Simulation summary

Calculations on Cs1 Pt1 Tl4 in Pmma with r2SCAN, from the Fermi surface yield a mean plasma frequency of 2.85 eV.
With PBEsol, from the Fermi surface, we obtain for Er2 Ni2 Sn1 in P4/mbm a mean plasma frequency of 4.18 eV.
Calculations on Zr₂AlN MAX phase with r2SCAN, from the Fermi surface yield a mean plasma frequency of 4.11 eV.
Calculations on Sn3 Ti2 in P4/m with r2SCAN, from the Fermi surface yield a mean plasma frequency of 1.92 eV.
Calculations on Ag4 Au3 Ga1 in I4/mmm with r2SCAN+rVV10, from the Fermi surface yield a mean plasma frequency of 6.86 eV.
Calculations on Sc2CoGa8 in P4/mmm with r2SCAN, from the Fermi surface yield a mean plasma frequency of 4.92 eV.
With r2SCAN+rVV10, from the Fermi surface, we obtain for Sb1 Sn5 Te4 in I4/m a mean plasma frequency of 3.91 eV.
Calculations on Ga1 Y4 Zn3 in Pmm2 with r2SCAN, from the Fermi surface yield a mean plasma frequency of 3.39 eV.
With r2SCAN, from the Fermi surface, we obtain for Cu1 Pb3 Y5 in P6₃/mcm a mean plasma frequency of 2.14 eV.
Calculations on Al10 La1 Ru2 in Cmcm with r2SCAN, from the Fermi surface yield a mean plasma frequency of 2.21 eV.
Calculations on Ti4CN in P21/c with r2SCAN, from the Fermi surface yield a mean plasma frequency of 3.43 eV.
Calculations on selenospinel CuRh₂Se₄ with r2SCAN, from the Fermi surface yield a mean plasma frequency of 1.91 eV.
With r2SCAN, from the Fermi surface, we obtain for La3 Nb8 O24 in C2/m a mean plasma frequency of 1.89 eV.
With r2SCAN+rVV10, from the Fermi surface, we obtain for PdPt4Sb2 in I4/mcm a mean plasma frequency of 3.39 eV.
Calculations on Ba1 F5 Rb4 in I4/m with r2SCAN, from the Fermi surface yield a mean plasma frequency of 1.33 eV.
Calculations on C2 Nb1 Ti1 in R3̄m with r2SCAN, from the Fermi surface yield a mean plasma frequency of 5.88 eV.
With r2SCAN, from the Fermi surface, we obtain for Pd8 Te1 in I4/mmm a mean plasma frequency of 4.30 eV.
Calculations on ordered Hf₀.₂₅Ti₀.₇₅N in Pm3̄m with r2SCAN, from the Fermi surface yield a mean plasma frequency of 7.35 eV.
With r2SCAN, from the Fermi surface, we obtain for Au1 Li3 Tl2 in P4/mmm a mean plasma frequency of 7.40 eV.
Calculations on Y4IrTe in Pnma with r2SCAN, from the Fermi surface yield a mean plasma frequency of 1.60 eV.
With r2SCAN+rVV10, from the Fermi surface, we obtain for Bi2 Ca1 in Cmcm a mean plasma frequency of 4.95 eV.
Calculations on As1 Sb4 Te7 in P3̄m1 with r2SCAN+rVV10, from the Fermi surface yield a mean plasma frequency of 2.12 eV.
Calculations on Co1 Ni2 Se4 in Cm with r2SCAN+rVV10, from the Fermi surface yield a mean plasma frequency of 2.95 eV.
Calculations on B3 Ca5 N6 in Im3̄m with r2SCAN, from the Fermi surface yield a mean plasma frequency of 1.94 eV.